First-principles data

Calculations on a C atom (in C10H14IrO4; bonded to O and 2 C; C-O 1.28 Å, C-C 1.40 to 1.50 Å; one of 2 alike) of the adsorbed product of the step O-H* + Ir(acac)3 → O-Ir(acac)2* + Hacac on hydroxylated α-Al2O3(0001), with 15.3 bridging OH per nm² (coverage 0.73 per nm²) with r²SCAN ΔSCF on r²SCAN+rVV10 geometries (remark: not checked against measurements; the product may have lower forms; less sure, as electrons probably drifted into a level that the hole pulls down) yield a core-level C 1s binding-energy shift (relative to C bonded to O and 2 C in gaseous Ir(acac)3) of -1.00 eV and a final-state (screening) part of the C 1s shift (relative to C bonded to O and 2 C in gaseous Ir(acac)3) of -0.86 eV. With r²SCAN+rVV10 on rev-vdW-DF2 geometries, we obtain for an ordered monolayer of the carboxylic acid C13H26O2 (R-COOH → RCOO* + ½ H2, R = dodecyl) on unmodified rhenium (0001) (coverage 5.08 molecules nm⁻², 1 per surface cell) (remark: this kind of calculation missed its lab check; such changes were mostly too negative) a work-function modification Δϕ due to the coating of -1.99 eV. Calculations on a Zn atom (bonded to 4 O at 1.91 to 2.10 Å) in amorphous Ga-Zn mixed oxide with a molar Ga-to-Zn ratio of 1:2 (non-defective cell, melt-quench realization 6) with r²SCAN with semicore states (remark: such values missed their lab check; a learned potential made the glass) yield a ⁶⁷Zn quadrupolar coupling constant C_Q of 19.4 MHz. Calculations on the reaction Cl* + H* → HCl(g) (recombinative desorption) at two top atoms that face each other across a trough (Ge-Cl and Ge-H) on H/Si(110) surface, H-covered everywhere but the reaction site (1.25 nm² simulation cell) with RPBE//r²SCAN+rVV10 (remark: not checked against measurements) yield an overall reaction energy, products separated of 1.85 eV.